ordered HfS0.25Se1.75 (space group Cm, no. 8), +1.2% biaxial strain in the (100) plane by LAK → hole effective mass (harmonic mean over directions) 0.461 m0
YGe2TaO6 (space group Fm-3m, no. 225) by LDA (remark: doubtful) → hole effective mass (harmonic mean over directions) 1.675 m0
Cs3ScBr6 (space group Fm-3m, no. 225) by PBEsol (remark: doubtful) → hole effective mass (harmonic mean over directions) 2.361 m0
macedonite (lead titanium oxide), -1.6% biaxial strain in the (110) plane by PBEsol → hole effective mass (harmonic mean over directions) 0.457 m0, energy difference ΔE with respect to the unstrained lattice 4.141 meV per atom, mean in-plane stress σ∥ (positive = tensile) -3.271 GPa